Computed values

| crystal | symmetry | case | theory | result |
|---|---|---|---|---|
| Zr6TlAl | P4/mmm | - | r²SCAN | volume per atom 21.7 Å³/atom |
| DyFeO3 | Pnma | (100) surface, on: anion | r²SCAN | E_ads(H) on an anion -0.44 eV |
| Ca6Pd5 | Immm | (001) surface | r²SCAN | E_ads(O) from r2SCAN -2.21 eV; CO adsorption energy using the regularized-restored SCAN (r²SCAN) functional -1.41 eV; difference in adsorption energy (O minus CO) at the r2SCAN level -0.808 eV |
| Ba3Sc4O9 | R-3, #148 | - | the study of doping limits (r2SCAN, against HSE06's band edges) | lowest Fermi level attainable by p-type doping, referenced to the VBM 0.88 eV; n-type Fermi-level limit below E_C 0.28 eV |